We ran Meep, on r2SCAN+rVV10 on LaFeSi [P4/nmm] and found that its contrast of the mask's dense lines is 94.6 % and its mask's difference in best focus between two pitches is 8.6 nm.

We ran Meep, on r2SCAN on Sr2Ir2Cu [Immm] and found that its contrast of the mask's dense lines is 95.0 % and its mask's difference in best focus between two pitches is 11.2 nm.